{"formula": "Cl6HK2Sc", "sg": "C2/m, #12", "xc": "r2SCAN+rVV10", "number of 3p electrons per potassium atom in filled states": 6.0, "potassium 3p band centre (filled states only, valence band top at zero) [eV]": -11.55, "number of 3d electrons per scandium atom in filled states": 1.5, "number of 1s electrons per hydrogen atom in filled states": 0.5, "hydrogen 1s band centre (filled states only, valence band top at zero) [eV]": -5.76, "number of 3p electrons per chlorine atom in filled states": 5.5}
{"formula": "GeRhRuSc", "sg": "F-43m, #216", "xc": "r2SCAN", "volume-normalized absorption cross section of a small nanosphere in water (400–700 nm) [μm²/μm³]": 11, "volume-normalized absorption cross section of a small nanosphere in water (700–1350 nm) [μm²/μm³]": 3.3}
{"formula": "Ca2Cu4Ga3Pd", "sg": "P-4m2, #115", "xc": "r2SCAN", "average Bader volume of Ca [Å3]": 13.7, "average Bader volume of Pd [Å3]": 21.3, "average Bader volume of Cu [Å3]": 17.1, "average Bader volume of Ga [Å3]": 18.7}
{"formula": "Br6CsNaPt", "sg": "P312, #149", "xc": "r2SCAN+rVV10", "electron effective mass [m0]": 5.50}
{"formula": "Pd5Zn", "sg": "R32", "xc": "r2SCAN", "CIELAB lightness L*": 82, "colour parameter a*": 1, "b* coordinate in CIELAB colour space": 3, "CIE 1976 a,b chroma": 3}
{"formula": "P3SSc8Se4", "sg": "R-3m, #166", "xc": "r2SCAN", "interband part of Im ε(ω) at a photon energy of 3 eV": 6.2, "interband part of Im ε(ω) at a photon energy of 5 eV": 9.4}
{"formula": "garnet-type Al2Co3O12Si3", "xc": "r2SCAN+U", "size of the Al NMR quadrupolar coupling C_Q [MHz]": 0.954, "highest Al NQR frequency [MHz]": 0.286, "V_zz at the Si nucleus [×10²¹ V/m²]": -1.67, "EFG asymmetry parameter η at the Si site": 0.00, "V_zz at the O nucleus [×10²¹ V/m²]": 5.03, "EFG asymmetry parameter η at the O site": 0.22}
{"formula": "BaBiIO6", "sg": "P312, #149", "xc": "r2SCAN", "Pugh's ratio B/G": 3.28, "longitudinal elastic wave velocity (v_l) [km s⁻¹]": 4.12, "transverse speed of sound [km s⁻¹]": 1.92, "v_m [km s⁻¹]": 2.16, "θ_D [K]": 248, "minimum lattice thermal conductivity [W m-1 K-1]": 0.66}
{"formula": "Ga3La3Zn8", "sg": "C2/m, #12", "xc": "r2SCAN", "electronic density of states at the Fermi level N(E_F) [per eV per atom]": 0.38}
{"formula": "Ba4GaGe3", "sg": "Pmm2, #25", "xc": "r2SCAN", "electronic density of states at the Fermi level N(E_F) [per eV per atom]": 0.32}
{"formula": "Hf4InSc", "sg": "Cmmm, #65", "xc": "r2SCAN", "electronic density of states at the Fermi level N(E_F) [per eV per atom]": 0.83}
{"formula": "Fe2Ni7", "sg": "P-62m, #189", "xc": "r2SCAN", "shortest Fe–Ni distance [angstrom]": 2.36, "minimum Ni–Ni interatomic distance [angstrom]": 2.41}